Calculated properties

r²SCAN gives rhombohedral AgMgCl3 in R-3 a cell volume per atom of 22.3 A^3/atom.
PBEsol predicts that the (010) surface of Ga2PAs in P21/m (13.7 Å film) has an electron affinity (EA) of 4.36 eV.
HSE06 gives monoclinic SnK2Br4 in C2/m a calculated band gap of 3.11 eV.
HSE06 gives Ga on the Cu site in NiAs-type CuSn (1 in 16) an energy of substitution of 0.28 eV.